First-principles data

MACE-MPA-0 (machine-learned potential) gives Ga2CaS4 (I422) a VRH shear modulus G of 20.46 GPa, a Young's modulus (Voigt–Reuss–Hill average) of 52.50 GPa, an elastic modulus C11 of 50.21 GPa, an elastic modulus C12 of 36.93 GPa, an elastic modulus C13 of 18.43 GPa and an elastic modulus C33 of 127.6 GPa.
PET-OMAD-S (machine-learned potential) predicts that Be2Hg3Se4Te (Imm2) has a VRH shear modulus G of 21.17 GPa, a Young's modulus (Voigt–Reuss–Hill average) of 55.65 GPa, a Poisson's ratio from the Hill-averaged bulk and shear moduli of 0.314, a polycrystalline longitudinal elastic wave velocity vl of 3.260 km s⁻¹, an aggregate shear-wave velocity VS of 1.696 km s⁻¹ and a Debye temperature from elastic constants of 195.9 K.
MACE-MPA-0+D3(BJ) (machine-learned potential) predicts that HfBi2PbO6 (R3) has a VRH shear modulus G of 16.36 GPa, a Young's modulus (Voigt–Reuss–Hill average) of 45.99 GPa, an elastic modulus C11 of 150.6 GPa, an elastic modulus C12 of 130.8 GPa, an elastic modulus C13 of 54.41 GPa and an elastic modulus C33 of 70.15 GPa.
MACE-MPA-0 (machine-learned potential) gives FeTa6P2 (P-62m) a VRH shear modulus G of 76.14 GPa, a Young's modulus (Voigt–Reuss–Hill average) of 206.2 GPa, an elastic modulus C11 of 339.3 GPa, an elastic modulus C12 of 210.2 GPa, an elastic modulus C13 of 180.0 GPa and an elastic modulus C33 of 306.9 GPa.
SevenNet-l3i5 (machine-learned potential) gives Sr2ScNbO6 (Fm-3m) a VRH shear modulus G of 83.96 GPa, a Young's modulus (Voigt–Reuss–Hill average) of 212.5 GPa, an elastic modulus C11 of 290.9 GPa, an elastic modulus C12 of 81.35 GPa, an elastic modulus C44 of 72.38 GPa and a Poisson's ratio from the Hill-averaged bulk and shear moduli of 0.266.
PET-OMat-S (machine-learned potential) predicts that Ba2RuN2 (I4/mmm) has a VRH shear modulus G of 23.80 GPa, a Young's modulus (Voigt–Reuss–Hill average) of 62.13 GPa, an elastic modulus C11 of 84.50 GPa, an elastic modulus C12 of 37.12 GPa, an elastic modulus C13 of 32.46 GPa and an elastic modulus C33 of 106.9 GPa.
MACE-MPA-0 (machine-learned potential) predicts that ScAl3O6 (R-3) has a VRH shear modulus G of 75.78 GPa, a Young's modulus (Voigt–Reuss–Hill average) of 200.4 GPa, an elastic modulus C11 of 289.3 GPa, an elastic modulus C12 of 139.1 GPa, an elastic modulus C13 of 142.3 GPa and an elastic modulus C33 of 267.1 GPa.
PET-OMat-S (machine-learned potential) gives Co3NbSi4 (R3) a VRH shear modulus G of 59.47 GPa, a Young's modulus (Voigt–Reuss–Hill average) of 159.2 GPa, an elastic modulus C11 of 243.4 GPa, an elastic modulus C12 of 119.5 GPa, an elastic modulus C13 of 122.5 GPa and an elastic modulus C33 of 263.7 GPa.
GAM gives Ga2AsP (Pmc2_1) a VRH shear modulus G of 46.54 GPa, a Young's modulus (Voigt–Reuss–Hill average) of 112.6 GPa, a Poisson's ratio from the Hill-averaged bulk and shear moduli of 0.210, a HV (empirical estimate) of 7.028 GPa and a polycrystalline longitudinal elastic wave velocity vl of 5.318 km s⁻¹.
PET-MAD-S 1.6 (machine-learned potential) predicts that HfYGe (I4/mmm) has a VRH shear modulus G of 49.84 GPa, a Young's modulus (Voigt–Reuss–Hill average) of 123.6 GPa, an elastic modulus C11 of 123.3 GPa, an elastic modulus C12 of 62.53 GPa, an elastic modulus C13 of 47.65 GPa and an elastic modulus C33 of 151.0 GPa.
GGA-PBEsol gives AgSr2LiO4 (P4/mmm) a VRH shear modulus G of 50.55 GPa, a Young's modulus (Voigt–Reuss–Hill average) of 128.8 GPa, an elastic modulus C11 of 238.4 GPa, an elastic modulus C12 of 50.69 GPa and an elastic modulus C13 of 32.36 GPa.
PET-OMat-S (machine-learned potential) predicts that RhCoMnTa (I-4m2) (remark: doubtful: it relaxed to a cell whose proportions differ from the given one's by over 8%) has a VRH shear modulus G of 56.89 GPa, a Young's modulus (Voigt–Reuss–Hill average) of 154.8 GPa, a highest Γ-point phonon frequency of the simulation cell of 235.1 cm⁻¹, a Poisson's ratio from the Hill-averaged bulk and shear moduli of 0.360, a polycrystalline longitudinal elastic wave velocity vl of 4.718 km s⁻¹ and an aggregate shear-wave velocity VS of 2.205 km s⁻¹.
SevenNet-l3i5 (machine-learned potential) predicts that Mg4CdSeTe4 (Imm2) has a VRH shear modulus G of 12.09 GPa, a Young's modulus (Voigt–Reuss–Hill average) of 32.18 GPa, a Poisson's ratio from the Hill-averaged bulk and shear moduli of 0.331, a polycrystalline longitudinal elastic wave velocity vl of 3.473 km s⁻¹, an aggregate shear-wave velocity VS of 1.745 km s⁻¹ and a Debye temperature from elastic constants of 180.9 K.
PET-OMat-S (machine-learned potential) gives Pt2YGe2 (P4/nmm) (remark: doubtful: it relaxed to a cell whose proportions differ from the given one's by over 8%) a VRH shear modulus G of 21.00 GPa, a Young's modulus (Voigt–Reuss–Hill average) of 59.68 GPa, an elastic modulus C11 of 143.8 GPa, an elastic modulus C12 of 103.5 GPa, an elastic modulus C13 of 124.7 GPa and an elastic modulus C33 of 159.5 GPa.
SevenNet-l3i5 (machine-learned potential) predicts that Al7As4Sb3 (R3) has a VRH shear modulus G of 24.45 GPa, a Young's modulus (Voigt–Reuss–Hill average) of 64.51 GPa, an elastic modulus C11 of 94.86 GPa, an elastic modulus C12 of 43.28 GPa, an elastic modulus C13 of 39.85 GPa and an elastic modulus C33 of 99.38 GPa.
r²SCAN gives Be2Cd3S5 (Imm2) (keeping the Cd3Be2Se5 lattice) a VRH shear modulus G of 22.81 GPa, a Young's modulus (Voigt–Reuss–Hill average) of 56.59 GPa, a Poisson's ratio from the Hill-averaged bulk and shear moduli of 0.240, a polycrystalline longitudinal elastic wave velocity vl of 4.290 km s⁻¹ and an aggregate shear-wave velocity VS of 2.508 km s⁻¹.